First-principles data

Within r²SCAN, an H atom (neighbours In at 1.85 Å (which has 5 O), In at 2.03 Å (5 O); nearest O at 2.44 and 2.55 Å) at interstitial H (charge -1; as H on metal; nearest metals In at 1.8 Å, In at 2.0 Å, Ga at 3.2 Å, Zn at 3.3 Å and Ga at 3.5 Å) in non-crystalline In–Ga–Zn oxide with [In]:[Ga]:[Zn] = 3:1:1 (remark: such values missed their lab check, which had only other elements; a learned potential made the glass; usually not the lowest form at this charge) is found to have a quadrupole coupling C_Q of ²H of 0.042 MHz and a field-gradient asymmetry η of 0.55.
Within r²SCAN, O at an interstitial site in amorphous In-Ga-Zn oxide (In:Ga:Zn = 4:1:1 at. ratio) (at a site where it rests at charge 0 as a peroxide ion, with O bonded to Ga at 2.00 Å, In at 2.26 Å, Zn at 2.30 Å, and O bonded to Zn at 1.99 Å, Ga at 2.03 Å, In at 2.28 Å, Fermi level at the conduction band minimum, against ½O2) (remark: a learned potential made the glass; not checked against measurements, and a related check on crystals missed; a single hole may be bound too weakly; one site in one model; includes a lasting rearrangement of the glass) is found to have a formation energy (charge -1) of -0.07 eV.